Simulation summary

When LaCe2Ge (P2_1/m) is calculated with DFT (r2SCAN), the quadrupole coupling size (Ge) is 7.98 MHz and the highest NQR line (Ge) is 1.33 MHz.
We ran r2SCAN+rVV10 on Ba6AlSb2 (P-62m) and found that its shear modulus is 7.3 GPa, its Young's modulus is 19.7 GPa, its Poisson ratio is 0.35, its density is 4.76 g/cm³, its hydrostatic bulk modulus is 22.5 GPa and its universal anisotropy index is 7.4.
We ran DFT (r2SCAN) on PaGeO4Br (C2/m) and found that its electron density of states mass is 30 m_e, its effective density of conduction states at 300 K is 4.1e+21 per cm³, its distance to the next conduction band is 0.00 eV, its hole mass is 1.1 m_e, its hole density of states mass is 8.7 m_e and its effective density of valence states at 300 K is 6.4e+20 per cm³.
We ran DFT (r2SCAN) on Y3CuSi3 (C2/m) and found that its shear modulus is 68.7 GPa, its Young's modulus is 166 GPa, its Poisson ratio is 0.21, its density is 4.91 g/cm³, its hydrostatic bulk modulus is 95.9 GPa and its universal anisotropy index is 0.16.
When Cu3VTe2S2 (Cmm2) is calculated with r2SCAN+SOC, the valence spin splitting is 8 meV, the valence spin splitting coefficient α is 0.24 eV Å and the conduction spin splitting is 0.00 meV.
We ran r2SCAN+rVV10 shifted to the HSE06 gap on C7H3Cl2NO4 (P-1) and found that its onset of direct absorption at 1 per μm is 3.43 eV, its calculated onset above band gap is 0.07 eV, its onset of direct absorption at 10 per μm is 4.01 eV, its direct absorption at 589 nm is 0.00 per μm and its efficiency of an ideal solar cell 0.5 μm thick by direct absorption is 1.6 %.
We ran DFT (r2SCAN) on CoRh4Al5 (P4/mmm) and found that its mean Bader basin volume (Co) is 17.9 Å³, its mean Bader basin volume (Rh) is 21.3 Å³ and its mean Bader basin volume (Al) is 5.1 Å³.
We ran r2SCAN+rVV10 on Rb2VTe3 (P-1) and found that its mean Bader charge (Rb) is 0.80 e, its mean Bader charge (V) is 1.17 e and its mean Bader charge (Te) is -0.92 e.
We ran DFT (r2SCAN) on KAlP (C2/m) and found that its energy above hull is 38 meV/atom, its cohesive energy is 3.23 eV/atom and its density is 2.24 g/cm³.
When Pd5AlP (P4/mmm) is calculated with DFT (r2SCAN), the states at the Fermi level is 0.13 per eV per atom.
We ran DFT (r2SCAN) on Ra2SrUO6 (P21/c) and found that its distance to the next valence band is 0.00 eV.
We ran DFT (r2SCAN) on La2TiPt3Ga4 (P-4m2) and found that its permittivity at 633 nm (ε1) is -7.9 and its permittivity at 633 nm (ε2) is 18.
We ran DFT (r2SCAN) on TiNi4Ir (C2/m) and found that its hydrostatic bulk modulus is 230 GPa.
We ran DFT (r2SCAN) on CuCo2Cr6Se12 (C2/m) and found that its mean Bader charge (Cu) is 0.57 e, its mean Bader charge (Co) is 0.84 e, its mean Bader charge (Cr) is 1.23 e and its mean Bader charge (Se) is -0.80 e.
When Ta2FeRh9 (P4/mmm) is calculated with DFT (r2SCAN), the energy of formation is -0.46 eV/atom.
We ran r2SCAN+U+rVV10 on NaFeAuI5 (C2/c) and found that its sizes of spin moments (with spin-orbit coupling, Fe) is 3.78 μB.
We ran DFT (r2SCAN) on Cs2RhCl2F4 (I4/mmm) and found that its energy of formation is -2.14 eV/atom.
When K2SiO2(NH2)2 (P2_1/c) is calculated with DFT (r2SCAN), the calculated band gap is 4.67 eV.
We ran DFT (r2SCAN) on the 193Ir Mössbauer spectrum of CaLa8Ir4 (C2/m) and found that its mean isomer shift against Ir metal is 3.73 mm/s.
We ran DFT (r2SCAN) on K5NbO4Cl2 (Amm2) and found that its nearest neighbours (Nb–O) is 1.86 Å, its nearest neighbours (K–O) is 2.67 Å and its nearest neighbours (K–Cl) is 3.00 Å.
When C12H26Cl2N2O4Pd (P-1) is calculated with r2SCAN+rVV10, the electrons per atom (filled shells, C 2p) is 2.8, the band centre from the valence band top (filled shells, C 2p) is -5.75 eV, the electrons per atom (filled shells, O 2p) is 4.5, the band centre from the valence band top (filled shells, O 2p) is -3.93 eV, the electrons per atom (filled shells, Cl 3p) is 5.6 and the band centre from the valence band top (filled shells, Cl 3p) is -2.15 eV.
We ran r2SCAN+rVV10 on C30H30CoF6N6O2 (P-1) and found that its electron density of states mass is 8.0 m_e, its effective density of conduction states at 300 K is 5.7e+20 per cm³, its distance to the next conduction band of its spin is 0.54 eV, its distance to the conduction bottom of the other spin is 0.53 eV, its hole density of states mass is 13 m_e and its effective density of valence states at 300 K is 1.1e+21 per cm³.
When ZrH2Po (R3m) is calculated with DFT (r2SCAN), the hole mass (in the ab plane) is 0.20 m_e and the hole mass (along c) is 0.82 m_e.
When Na2CePaSe4 (P2/m) is calculated with r2SCAN+rVV10, the electrons per atom (filled shells, Se 4p) is 4.7 and the band centre from the Fermi level (filled shells, Se 4p) is -3.77 eV.
We ran DFT (r2SCAN) on MgMn3Fe3P4 (P-6m2) and found that its electrons per atom (filled shells, Mn 3d) is 5.8, its band centre from the Fermi level (filled shells, Mn 3d) is -2.85 eV, its electrons per atom (filled shells, Fe 3d) is 7.1, its band centre from the Fermi level (filled shells, Fe 3d) is -2.12 eV, its electrons per atom (filled shells, P 3p) is 3.9 and its band centre from the Fermi level (filled shells, P 3p) is -5.12 eV.
When Ti8N5 (P-4m2) is calculated with DFT (r2SCAN), the absorption of a small sphere in water (400 to 700 nm) is 18 μm²/μm³ and the absorption of a small sphere in water (700 to 1350 nm) is 4.8 μm²/μm³.
When K4ZnCl6 (R-3c) is calculated with r2SCAN+rVV10, the energy of formation is -2.07 eV/atom.
We ran DFT (r2SCAN) on Ca2CeO4 (Pbam) and found that its electron mass (along c) is 9.8 m_e.
When Na5US5 (C2/m) is calculated with DFT (r2SCAN), the sizes of spin moments (with spin-orbit coupling, U) is 1.11 μB.
We ran r2SCAN+rVV10 on Rb2Sm2US6 (C2/m) and found that its electrons per atom (filled shells, S 3p) is 4.7 and its band centre from the valence band top (filled shells, S 3p) is -2.63 eV.
When Sc2AuAl2 (P4/mbm) is calculated with DFT (r2SCAN), the energy of formation is -0.63 eV/atom.
We ran DFT (r2SCAN) on Pd3Pt4Al (I4/mmm) and found that its site moments (Pt) is 0.08 μB.